Calculated properties

B3LYP-D4/C-PCM gives the second TS for breaking the Si-Si bond of SiH(SiH<sub>3</sub>)<sub>2</sub>-SiH<sub>3</sub> (model cluster for silicon) by F⁻ ion in water (1 further explicit water, etchant at 1 mol/L, associative path; at this point: Si-Si breaks) an internuclear distance of the scissile Si–Si bond to the leaving group of 4.100 Å and a magnitude of the imaginary vibrational frequency of 49 cm^-1.
B3LYP-D4/C-PCM predicts that the third transition state in the aqueous cleavage of the Si-Si bond of SiF3-SiH(SiH3)2 (a cluster model of silicon) by water (3 further explicit waters, in pure water, associative path; at this point: Si-O breaks and H transfer) has an internuclear distance of the scissile Si–Si bond to the leaving group of 2.350 Å and a magnitude of the imaginary vibrational frequency of 63 cm^-1.
B3LYP-D4/C-PCM predicts that the first transition state in the aqueous oxidation of the Si-Si bond of Si(NH2)3-SiH3 (a cluster model of silicon-rich nitride) by HO2⁻ (3 further explicit waters, etchant at 1 mol/L, multistep oxidation; at this point: Si-O forms) has an internuclear distance of the scissile Si–Si bond to the leaving group of 2.351 Å, a magnitude of the imaginary vibrational frequency of 89 cm^-1, an interatomic distance r(Si-O) for the developing bond of 2.369 Å and a ∠(incoming group···central atom–leaving group) of 81 °.
B3LYP-D4/C-PCM predicts that the second intermediate in the aqueous cleavage of the Si-Si bond of SiH3-SiH3 (a cluster model of silicon) by F⁻ (1 further explicit water, etchant at 1 mol/L, associative path; at this point: with the bond broken and a new group on the center) has an internuclear distance of the scissile Si–Si bond to the leaving group of 3.638 Å, a new-bond length d(Si–F) of 1.655 Å and an angle between the newly bound group and the leaving group at the reaction center of 168 °.
B3LYP-D4/C-PCM gives the second transition state in the aqueous oxidation of the Si-Si bond of SiHF-Si on an edge of a ten-atom cage cut from silicon and capped with H, as on a (100) face (a cluster model of silicon) by ClO⁻ (3 further explicit waters, etchant at 1 mol/L, multistep oxidation; at this point: Si-O forms, Si-Si breaks and O-Cl breaks) an internuclear distance of the scissile Si–Si bond to the leaving group of 2.451 Å and a magnitude of the imaginary vibrational frequency of 353 cm^-1.
B3LYP-D4/C-PCM predicts that TS1 along the solution-phase (water) Si-Si bond-cleavage path of SiH(SiH<sub>3</sub>)<sub>2</sub>-SiH<sub>3</sub>, a Si cluster model, by the HF<sub>2</sub>⁻ ion (2 further explicit waters, etchant at 1 mol/L, associative path; at this point: Si-F forms) has an internuclear distance of the scissile Si–Si bond to the leaving group of 2.407 Å, a magnitude of the imaginary vibrational frequency of 107 cm^-1, an interatomic distance r(Si-F) for the developing bond of 2.239 Å and a ∠(incoming group···central atom–leaving group) of 177 °.
B3LYP-D4/C-PCM gives the second transition state in the aqueous cleavage of the Si-Si bond of SiF2-Si on an edge of a ten-atom cage cut from silicon and capped with H, as on a (100) face (a cluster model of silicon) by water (helped by H3PO4) (3 further explicit waters, etchant at 1 mol/L, associative path; at this point: Si-Si breaks and 2 H transfers) an internuclear distance of the scissile Si–Si bond to the leaving group of 3.459 Å and a magnitude of the imaginary vibrational frequency of 64 cm^-1.
B3LYP-D4/C-PCM gives the fourth transition state in the aqueous oxidation of the Si-Si bond of Si(SiH3)F2-SiH3 (a cluster model of silicon) by HO2⁻ (1 further explicit water, etchant at 1 mol/L, multistep oxidation; at this point: 2 Si-O bonds form, Si-Si breaks, O-O breaks and H transfer) an internuclear distance of the scissile Si–Si bond to the leaving group of 2.465 Å and a magnitude of the imaginary vibrational frequency of 389 cm^-1.
B3LYP-D4/C-PCM gives the second transition state in the aqueous cleavage of the Si-Si bond of SiF3-SiF3 (a cluster model of silicon) by water (3 further explicit waters, in pure water, associative path; at this point: Si-O breaks and H transfer) an internuclear distance of the scissile Si–Si bond to the leaving group of 2.335 Å and a magnitude of the imaginary vibrational frequency of 70 cm^-1.
B3LYP-D4/C-PCM gives INT2 for cleavage of the Si-Si bond of the silicon model cluster Si(OH)<sub>3</sub>-SiH(SiH<sub>3</sub>)<sub>2</sub> by OH⁻ in aqueous solution (3 further explicit waters, etchant at 1 mol/L, associative path; at this point: with the bond broken and a new group on the center) an internuclear distance of the scissile Si–Si bond to the leaving group of 4.062 Å.
B3LYP-D4/C-PCM predicts that the first transition state in the aqueous oxidation of the Si-Si bond of Si(OH)<sub>3</sub>-Si(SiH<sub>3</sub>)<sub>3</sub> (a cluster model of silicon) by H<sub>2</sub>O<sub>2</sub> (3 further explicit waters, etchant at 1 mol/L, multistep oxidation; at this point: Si-O forms and H transfer) has an internuclear distance of the scissile Si–Si bond to the leaving group of 2.356 Å, a magnitude of the imaginary vibrational frequency of 304 cm^-1, an interatomic distance r(Si-O) for the developing bond of 1.973 Å and a ∠(incoming group···central atom–leaving group) of 88 °.
B3LYP-D4/C-PCM gives the intermediate in the aqueous cleavage of the Si-Si bond of Si(SiH3)2F-SiH3 (a cluster model of silicon) by OH⁻ with N(CH3)4⁺ (3 further explicit waters, etchant at 1 mol/L, its parts already together, associative path; at this point: adduct) an internuclear distance of the scissile Si–Si bond to the leaving group of 2.349 Å, a new-bond length d(Si–O) of 1.837 Å and an angle between the newly bound group and the leaving group at the reaction center of 93 °.
B3LYP-D4/C-PCM predicts that the first transition state in the aqueous oxidation of the Si-Si bond of SiH(OH)2-SiH3 (a cluster model of silicon) by peracetic acid with HF (3 further explicit waters, etchant at 1 mol/L, its parts already together, multistep oxidation; at this point: Si-O forms and H transfer) has an internuclear distance of the scissile Si–Si bond to the leaving group of 2.343 Å, a magnitude of the imaginary vibrational frequency of 98 cm^-1, an interatomic distance r(Si-O) for the developing bond of 2.182 Å and a ∠(incoming group···central atom–leaving group) of 84 °.
B3LYP-D4/C-PCM predicts that the second transition state in the aqueous cleavage of the Si-Si bond of Si(OH)3-Si(SiH3)2GeH3 (a cluster model of SiGe) by OH⁻ (3 further explicit waters, etchant at 1 mol/L, associative path; at this point: Si-Si breaks) has an internuclear distance of the scissile Si–Si bond to the leaving group of 2.929 Å and a magnitude of the imaginary vibrational frequency of 89 cm^-1.
B3LYP-D4/C-PCM gives the third intermediate in the aqueous cleavage of the Si-Si bond of SiF2-Si on an edge of a ten-atom cage cut from silicon and capped with H, as on a (100) face (a cluster model of silicon) by F⁻ with NH4⁺ (3 further explicit waters, etchant at 1 mol/L, its parts already together, associative path; at this point: with the bond broken and a new group on the center) an internuclear distance of the scissile Si–Si bond to the leaving group of 4.578 Å, a new-bond length d(Si–O) of 1.885 Å and an angle between the newly bound group and the leaving group at the reaction center of 35 °.
B3LYP-D4/C-PCM predicts that the third transition state in the aqueous cleavage of the Si-Si bond of SiH2(NH2)-SiH3 (a cluster model of silicon-rich nitride) by HF2⁻ (3 further explicit waters, etchant at 1 mol/L, associative path; at this point: Si-Si breaks) has an internuclear distance of the scissile Si–Si bond to the leaving group of 3.021 Å and a magnitude of the imaginary vibrational frequency of 110 cm^-1.
B3LYP-D4/C-PCM gives the first transition state in the aqueous oxidation of the Si-Si bond of SiF3-SiH3 (a cluster model of silicon) by H2O2 with HF (3 further explicit waters, etchant at 1 mol/L, its parts already together, multistep oxidation; at this point: Si-O forms and 2 H transfers) an internuclear distance of the scissile Si–Si bond to the leaving group of 2.342 Å, a magnitude of the imaginary vibrational frequency of 395 cm^-1, an interatomic distance r(Si-O) for the developing bond of 1.934 Å and a ∠(incoming group···central atom–leaving group) of 91 °.
B3LYP-D4/C-PCM gives the third transition state in the aqueous cleavage of the Si-Si bond of Si(OH)3-Si(SiH3)3 (a cluster model of silicon) by F⁻ (3 further explicit waters, etchant at 1 mol/L, associative path; at this point: H transfer) an internuclear distance of the scissile Si–Si bond to the leaving group of 4.093 Å and a magnitude of the imaginary vibrational frequency of 1550 cm^-1.
B3LYP-D4/C-PCM gives the intermediate in the aqueous oxidation of the Si-Si bond of SiF3-SiH(SiH3)2 (a cluster model of silicon) by H2O2 (3 further explicit waters, etchant at 1 mol/L, multistep oxidation; at this point: adduct) an internuclear distance of the scissile Si–Si bond to the leaving group of 2.357 Å, a new-bond length d(Si–O) of 1.801 Å and an angle between the newly bound group and the leaving group at the reaction center of 87 °.
B3LYP-D4/C-PCM gives the first transition state in the aqueous oxidation of the Si-Si bond of Si(OH)3-Si(OH)3 (a cluster model of silicon) by H2O2 (3 further explicit waters, etchant at 1 mol/L, multistep oxidation; at this point: Si-O forms and H transfer) an internuclear distance of the scissile Si–Si bond to the leaving group of 2.345 Å, a magnitude of the imaginary vibrational frequency of 212 cm^-1, an interatomic distance r(Si-O) for the developing bond of 2.047 Å and a ∠(incoming group···central atom–leaving group) of 87 °.
B3LYP-D4/C-PCM gives the third transition state in the aqueous cleavage of the Si-Si bond of SiF3-SiH2PH2 (a cluster model of phosphorus-doped silicon) by F⁻ (3 further explicit waters, etchant at 1 mol/L, associative path; at this point: Si-Si breaks and 2 H transfers) an internuclear distance of the scissile Si–Si bond to the leaving group of 3.486 Å and a magnitude of the imaginary vibrational frequency of 71 cm^-1.
B3LYP-D4/C-PCM predicts that the second transition state in the aqueous cleavage of the Si-Si bond of SiF3-SiH2OH (a cluster model of silicon) by HF2⁻ (3 further explicit waters, etchant at 1 mol/L, associative path; at this point: Si-F forms and H transfer) has an internuclear distance of the scissile Si–Si bond to the leaving group of 2.348 Å, a magnitude of the imaginary vibrational frequency of 166 cm^-1, an interatomic distance r(Si-F) for the developing bond of 2.359 Å and a ∠(incoming group···central atom–leaving group) of 79 °.